Q: What does DFT (r2SCAN) give for NdNpO4 (space group R-3m)?
A: The Np-site m_spin magnitude (incl. SOC, excl. 4f moments) is 1.74 Bohr magnetons and the total spin magnetization (SOC included, 4f moments excluded) is 1.89 μB per formula unit.

Q: What does r2SCAN+rVV10 give for InGa2UBr8 (space group P2/m, no. 10)?
A: The average volume per atom is 33 Å³ per atom.